DFT results

- WSi2 in I4/mmm, C trapped at a vacancy of W, C next to 5 Si: DFT-r2SCAN C vibrational energy ħω (lowest of three modes, frozen host lattice) 69 meV, second-lowest of the three local vibrational mode energies of C (host atoms fixed) 69 meV, highest of the three localised-mode energies of carbon (frozen host) 92 meV
- molybdenum mononitride in Pnma, bound C–vacancy pair, with the vacancy on the N site,, carbon with 6 Mo in its first coordination shell: DFT-r2SCAN C vibrational energy ħω (lowest of three modes, frozen host lattice) 71 meV, second-lowest of the three local vibrational mode energies of C (host atoms fixed) 73 meV, highest of the three localised-mode energies of carbon (frozen host) 86 meV
- NiSi2 in Fm-3m, interstitial C, most stable site, C next to 3 Si and 1 Ni: DFT-r2SCAN C vibrational energy ħω (lowest of three modes, frozen host lattice) 57 meV, second-lowest of the three local vibrational mode energies of C (host atoms fixed) 86 meV, highest of the three localised-mode energies of carbon (frozen host) 103 meV